First-principles data

Crystal  System  Method  Remark  Result
non-crystalline In–Ga–Zn oxide with [In]:[Ga]:[Zn] = 3:2:1  O atom (bonded to 2 In and 1 Ga; 3.50 Å from the defect) at an O vacancy (charge +2; the missing O was bonded to 1 In and 2 Ga; nearest metals In at 2.3 Å, Ga at 2.3 Å, Ga at 2.4 Å, In at 2.9 Å and In at 3.4 Å)  r2SCAN meta-GGA  such values missed their lab check; a learned potential made the glass; includes a lasting rearrangement of the glass  quadrupole coupling C_Q of ¹⁷O 4.41 MHz; field-gradient asymmetry η 0.52
amorphous Ga-Zn oxide (Ga:Zn = 1:2)  O atom (bonded to 1 Ga and 3 Zn; to 1 Ga and 2 Zn without the defect; 2.78 Å from the defect) at an O vacancy holding two H (charge 0; as two H on metals; the missing O was bonded to 1 Ga and 3 Zn; nearest metals Zn at 2.0 Å, Ga at 2.2 Å, Zn at 2.3 Å, Zn at 2.3 Å and Ga at 3.3 Å)  HSE06 on r²SCAN geometries  such values missed their lab check; a learned potential made the glass; the sign means little, as η is near 1  quadrupole coupling C_Q of ¹⁷O -3.32 MHz
amorphous InGaZnO₄ quenched at 270 K/ps  O atom (bonded to 1 In, 2 Ga and 1 Zn; 3.60 Å from the defect) at interstitial H (charge +1; as a hydroxyl; nearest metals Ga at 2.4 Å, Zn at 2.5 Å, Ga at 3.2 Å, Ga at 3.3 Å and In at 3.4 Å)  HSE06 on r²SCAN geometries  such values missed their lab check; a learned potential made the glass  quadrupole coupling C_Q of ¹⁷O 4.62 MHz
amorphous In-Zn oxide (In:Zn = 5:1)  O atom (bonded to 3 In and 1 Zn; 2.47 Å from the defect) at an O vacancy holding one H (charge -1; as H on metal; the missing O was bonded to 3 In; nearest metals In at 1.7 Å, In at 1.9 Å, In at 2.3 Å, Zn at 3.0 Å and In at 3.8 Å)  HSE06 on r²SCAN geometries  such values missed their lab check; a learned potential made the glass; it may ionize in a larger cell; metals trap two of the electrons, and in HSE06 such forms are almost never as stable as charge +1  quadrupole coupling C_Q of ¹⁷O 2.06 MHz
amorphous In-Ga-Zn oxide (In:Ga:Zn = 1:1:2)  O atom (bonded to 2 In and 2 Zn; 3.64 Å from the defect) at interstitial H (charge +1; as a hydroxyl; nearest metals Zn at 2.4 Å, Zn at 2.6 Å, Zn at 2.8 Å, Ga at 2.9 Å and In at 3.0 Å)  LAK on r²SCAN geometries  such values missed their lab check; a learned potential made the glass; includes a lasting rearrangement of the glass  quadrupole coupling C_Q of ¹⁷O 2.44 MHz
non-crystalline In–Ga–Zn oxide with [In]:[Ga]:[Zn] = 2:1:3  O atom (bonded to 2 In and 2 Zn; 2.60 Å from the defect) at an O vacancy holding one H (charge -1; as H on metal; the missing O was bonded to 1 In and 3 Zn; nearest metals In at 1.6 Å, Zn at 2.0 Å, Zn at 2.0 Å, Zn at 2.2 Å and Zn at 3.1 Å)  r2SCAN meta-GGA  such values missed their lab check; a learned potential made the glass; it may ionize in a larger cell; metals trap two of the electrons, and in HSE06 such forms are almost never as stable as charge +1  quadrupole coupling C_Q of ¹⁷O 2.53 MHz; field-gradient asymmetry η 0.46
amorphous Ga-Zn oxide (Ga:Zn = 5:1)  O atom (bonded to 3 Ga; 3.34 Å from the defect) at interstitial H (charge +1; as a hydroxyl; nearest metals Ga at 2.4 Å, Zn at 2.5 Å, Zn at 2.5 Å, Ga at 2.6 Å and Ga at 2.8 Å)  HSE06 on r²SCAN geometries  such values missed their lab check; a learned potential made the glass  quadrupole coupling C_Q of ¹⁷O 3.52 MHz
amorphous In-Ga-Zn oxide (In:Ga:Zn = 5:1:6)  O atom (bonded to 3 In and 1 Zn; 3.67 Å from the defect) at interstitial H (charge -1; as a hydroxyl; nearest metals Zn at 2.6 Å, In at 2.7 Å, Ga at 2.8 Å, Zn at 2.8 Å and In at 2.8 Å)  r2SCAN meta-GGA  such values missed their lab check; a learned potential made the glass; it may ionize in a larger cell; metals trap two of the electrons, and in HSE06 such forms are almost never as stable as charge +1  quadrupole coupling C_Q of ¹⁷O 2.82 MHz; field-gradient asymmetry η 0.68
amorphous In-Ga-Zn oxide (In:Ga:Zn = 3:1:1)  O atom (of a hydroxyl; neighbours Zn at 1.96 Å (which has 4 O), Zn at 2.06 Å (4 O), In at 2.22 Å (6 O); H at 0.984 Å; 0.98 Å from the defect) at interstitial H (charge +1; as a hydroxyl; nearest metals Zn at 2.4 Å, Zn at 2.4 Å, In at 2.7 Å, In at 2.9 Å and Ga at 3.0 Å)  r2SCAN meta-GGA  such values missed their lab check; a learned potential made the glass  quadrupole coupling C_Q of ¹⁷O -4.86 MHz; field-gradient asymmetry η 0.38
non-crystalline In–Ga–Zn oxide with [In]:[Ga]:[Zn] = 4:1:1  O atom (bonded to 2 In, 1 Ga and 1 Zn; 3.25 Å from the defect) at interstitial H (charge +1; as a hydroxyl; nearest metals In at 2.7 Å, Zn at 2.7 Å, Zn at 2.8 Å, In at 2.8 Å and In at 2.9 Å)  HSE06 on r²SCAN geometries  such values missed their lab check; a learned potential made the glass  quadrupole coupling C_Q of ¹⁷O 3.06 MHz
amorphous Ga-Zn oxide (Ga:Zn = 2:1)  O atom (bonded to 2 Ga and 1 Zn; to 3 Ga and 1 Zn without the defect; 2.64 Å from the defect) at an O vacancy (charge +2; the missing O was bonded to 2 Ga and 2 Zn; nearest metals Ga at 2.2 Å, Zn at 2.4 Å, Ga at 2.4 Å, Zn at 2.7 Å and Zn at 2.8 Å)  LAK on r²SCAN geometries  such values missed their lab check; a learned potential made the glass  quadrupole coupling C_Q of ¹⁷O 5.12 MHz
amorphous In-Ga oxide (In:Ga = 1:2)  O atom (bonded to 3 In; 3.39 Å from the defect) at an O vacancy holding one H (charge +1; as H on metal; the missing O was bonded to 2 Ga; nearest metals Ga at 1.8 Å, Ga at 2.0 Å, Ga at 2.7 Å, In at 3.3 Å and In at 3.6 Å)  HSE06 on r²SCAN geometries  such values missed their lab check; a learned potential made the glass  quadrupole coupling C_Q of ¹⁷O 4.79 MHz
a-In-Ga-O (cation ratio In:Ga = 2:1)  O atom (bonded to 3 In and 1 Ga at 1.92 to 2.34 Å), non-defective cell, melt-quench realization 4  r2SCAN meta-GGA  such values missed their lab check; a learned potential made the glass  quadrupole coupling C_Q of ¹⁷O 3.35 MHz; field-gradient asymmetry η 0.83
a-In-Ga-O (cation ratio In:Ga = 3:1)  O atom (bonded to 1 In and 2 Ga; 3.18 Å from the defect) at an O vacancy (charge +2; the missing O was bonded to 2 In and 1 Ga; nearest metals Ga at 2.1 Å, In at 2.5 Å, In at 2.7 Å, In at 3.1 Å and In at 3.2 Å)  HSE06 on r²SCAN geometries  such values missed their lab check; a learned potential made the glass  quadrupole coupling C_Q of ¹⁷O 5.61 MHz
non-crystalline In–Ga–Zn oxide with [In]:[Ga]:[Zn] = 1:4:1  O atom (bonded to 2 In and 1 Ga; to 2 In, 1 Ga and 1 Zn without the defect; 3.21 Å from the defect) at an O vacancy (charge +2; the missing O was bonded to 2 Ga and 1 Zn; nearest metals Ga at 2.2 Å, Zn at 2.5 Å, Ga at 2.9 Å, Ga at 3.0 Å and Ga at 3.2 Å)  HSE06 on r²SCAN geometries  such values missed their lab check; a learned potential made the glass; includes a lasting rearrangement of the glass  quadrupole coupling C_Q of ¹⁷O 4.00 MHz
a-Ga-Zn-O (cation ratio Ga:Zn = 1:5)  O atom (bonded to 4 Zn; 3.32 Å from the defect) at interstitial H (charge -1; as a hydroxyl; nearest metals Zn at 2.3 Å, Zn at 2.3 Å, Zn at 2.4 Å, Zn at 2.6 Å and Zn at 2.9 Å)  LAK on r²SCAN geometries  such values missed their lab check; a learned potential made the glass; it may ionize in a larger cell; metals trap two of the electrons, and in HSE06 such forms are almost never as stable as charge +1; includes a lasting rearrangement of the glass  quadrupole coupling C_Q of ¹⁷O 1.70 MHz